crystal	space group	case	theory	remark	result
HfSnSe2Te2	-	sheet	DFT-PBE	-	mean density of states in a window of roughly ±0.2 eV centred on E_F 0.249 states/eV per atom
YP (yttrium phosphide)	No. 225	-	AM05	-	mean density of states in a window of roughly ±0.2 eV centred on E_F 0.117 states/eV per atom; Hill-averaged shear modulus G_H 62.40 GPa; polycrystalline Young's modulus (Hill) 152.1 GPa; elastic stiffness constant C11 219.1 GPa; elastic stiffness constant C12 25.84 GPa; elastic stiffness constant C44 46.22 GPa
Nb2TaHfN4	No. 12	+2% strain applied along the [100] axis	DFT-PBE	-	mean density of states in a window of roughly ±0.2 eV centred on E_F 0.307 states/eV per atom; energy relative to the unstrained structure 3.761 meV atom⁻¹; axial stress under uniaxial loading (tensile positive) 5.552 GPa
SnHfSe4	No. 166	P = 6 GPa	rev-vdW-DF2	-	mean density of states in a window of roughly ±0.2 eV centred on E_F 0.511 states/eV per atom
SnVS4	No. 10	biaxially strained by +3% in the (100) plane	rVV10	-	mean density of states in a window of roughly ±0.2 eV centred on E_F 0.508 states/eV per atom; spin polarization near E_F 56.77 %; highest spin moment of any atom 0.839 μB
AuIn2Sn2	I4/mmm	on the lattice of CuIn2Sn2	DFT-PBEsol	-	mean density of states in a window of roughly ±0.2 eV centred on E_F 0.402 states/eV per atom
HgSbSe2	P3m1	-	LDA (VWN)	-	mean density of states in a window of roughly ±0.2 eV centred on E_F 0.627 states/eV per atom; average electron speed at the Fermi level 2.635 10⁵ m/s
TaC (tantalum carbide)	No. 225	in the VC lattice	DFT-r2SCAN	-	mean density of states in a window of roughly ±0.2 eV centred on E_F 0.256 states/eV per atom; average electron speed at the Fermi level 10.90 10⁵ m/s
TiNbS4	No. 187	-	DFT (LDA)	-	mean density of states in a window of roughly ±0.2 eV centred on E_F 0.534 states/eV per atom
fcc chromium dihydride	-	-	WC	not the ground state; doubtful	mean density of states in a window of roughly ±0.2 eV centred on E_F 0.616 states/eV per atom
GaAgOS	No. 25	biaxially strained by -1.2% in the (010) plane	r²SCAN+D3(BJ)	-	mean density of states in a window of roughly ±0.2 eV centred on E_F 0.076 states/eV per atom
HfZrN2	P-6m2	+1.6% biaxial strain in the (0001) plane	DFT-PBE	-	mean density of states in a window of roughly ±0.2 eV centred on E_F 0.242 states/eV per atom